Simulation summary

At the RPBE at r2SCAN's lattice level, a defect pair of N at the O position and P at the Si position in hafnon (HfSiO4) (defect charge +1, Cs point symmetry) shows a mean distance from P to 3 O neighbours (for the defect's P) of 1.550 Å and a bond length N-P (at the defect) of 1.624 Å.